DFT results

KLaSn2S6 (P4/mmm) | DFT-PBEsol | a-axis length: 4.892 angstrom | unit-cell edge length c: 10.23 angstrom | calculated density: 4.123 g/cm^3 | average nearest-neighbor distance: 2.685 angstrom
InBN2 (R3) | r2SCAN+D3(BJ) | a-axis length: 5.111 angstrom | unit-cell edge length c: 19.47 angstrom | calculated density: 5.214 g/cm^3 | average nearest-neighbor distance: 1.629 angstrom | shortest N–X distance (X in the first shell): 1.413 angstrom | longest N–neighbour distance in the first coordination sphere: 1.547 angstrom
InGa5Al2Se8 (P3m1), +3% (0001) biaxial strain | PBE+D3(BJ) | a-axis length: 3.909 angstrom | unit-cell edge length c: 31.63 angstrom | calculated density: 4.560 g/cm^3 | average nearest-neighbor distance: 2.518 angstrom | shortest Ga–X distance (X in the first shell): 2.458 angstrom | longest Ga–neighbour distance in the first coordination sphere: 2.618 angstrom
KCu2Se2 (I4/mmm), at 1.5 GPa | DFT-PBE | a-axis length: 3.945 angstrom | unit-cell edge length c: 13.66 angstrom | calculated density: 5.064 g/cm^3 | average nearest-neighbor distance: 2.651 angstrom | mean distance between the copper site and the 4 closest atoms: 2.465 angstrom
Fe2Ni (P-3m1), +1% biaxial strain in the (0001) plane | DFT-PBE | a-axis length: 2.547 angstrom | unit-cell edge length c: 6.236 angstrom | calculated density: 8.077 g/cm^3 | average nearest-neighbor distance: 2.520 angstrom | shortest Ni–X distance (X in the first shell): 2.520 angstrom | longest Ni–neighbour distance in the first coordination sphere: 2.547 angstrom
AgAuNi4Sn4 (Pm), -2.4% uniaxial strain along [010] | DFT (LDA) | a-axis length: 5.266 angstrom | b: 4.112 angstrom | unit-cell edge length c: 7.407 angstrom | calculated density: 10.50 g/cm^3 | average nearest-neighbor distance: 2.541 angstrom | shortest Ni–X distance (X in the first shell): 2.446 angstrom
Ni3AuIn2 (I4mm) | DFT-PBEsol | a-axis length: 3.877 angstrom | unit-cell edge length c: 12.45 angstrom | calculated density: 10.69 g/cm^3 | average nearest-neighbor distance: 2.520 angstrom
NaPO3 (sodium metaphosphate) (R-3c) | DFT (LDA) | a-axis length: 4.790 angstrom | unit-cell edge length c: 11.63 angstrom
GaAl2BP4 (Pm) | DFT-PBE | a-axis length: 7.479 angstrom | b: 3.705 angstrom | unit-cell edge length c: 10.61 angstrom | calculated density: 2.919 g/cm^3 | average nearest-neighbor distance: 2.200 angstrom | β (conventional cell): 90.34 °
Cd2Mn2SeTe3 (P3m1), +1.5% uniaxial strain along [1-100] | DFT-PBE | a-axis length: 4.196 angstrom | unit-cell edge length c: 13.62 angstrom | calculated density: 6.439 g/cm^3 | average nearest-neighbor distance: 2.884 angstrom | shortest Mn–X distance (X in the first shell): 2.767 angstrom | longest Mn–neighbour distance in the first coordination sphere: 3.500 angstrom
Ni3GeSi2 (Pmm2), +2% biaxial strain in the (001) plane | DFT-PBE | a-axis length: 3.237 angstrom | b: 3.323 angstrom | unit-cell edge length c: 14.13 angstrom | calculated density: 6.661 g/cm^3 | average nearest-neighbor distance: 2.326 angstrom | shortest Ni–X distance (X in the first shell): 2.292 angstrom
InGaAl2O6 (Cm) | DFT (LDA) | a-axis length: 10.77 angstrom | b: 3.172 angstrom | unit-cell edge length c: 6.559 angstrom | calculated density: 5.194 g/cm^3 | average nearest-neighbor distance: 1.845 angstrom | β (conventional cell): 107.4 °